Ag$_3$VSSe$_3$ in R3m by HSE06 → compression modulus 20 GPa